According to DFT (LDA), alpha-gallium sesquioxide (space group R-3c) (uniaxial strain ∥ [0001]: +2%, transverse dimensions constant) has a hole effective mass mh* harmonically averaged over directions of 1.311 m_e, a total energy per atom referenced to zero strain of 4.213 meV atom⁻¹ and a uniaxial stress (+ tensile, − compressive) of 6.930 GPa.
At the DFT-PBEsol level, the barium calcium niobium oxide BaCaNb2O6 (space group P4/mmm) (-1% (001) biaxial strain) shows a lattice parameter a of 3.992 angstrom, a c lattice constant of 8.107 angstrom, a D_calc of 5.903 g cm⁻³, a mean nearest-neighbor separation of 2.160 angstrom, a minimum first-shell distance around Nb of 1.977 angstrom and a d_max from Nb to its first coordination shell of 2.076 angstrom.
At the optB88-vdW level, ZnGeO2 (space group C2/m) shows a calculated Eg of 0.83 eV.
At the r²SCAN+D3(BJ) level, Nb2Na2O3Se3 (space group R3) shows a hole effective mass mh* harmonically averaged over directions of 0.656 m_e.